Computed values

crystal, case, functional, remark, "average reaction energy per adsorbate (uncoated surface and gas as reference, negative = favourable) [eV]"
bare Cu(111) substrate, "ordered monolayer of the thiol C11H22S (R-SH → RS* + ½ H2, R = undec-10-enyl), 4.55 molecules per nm², 1 per cell", optB88-vdW on rev-vdW-DF2 geometries, not checked against measurements; without the metal adatoms that real thiolates bind, -2.28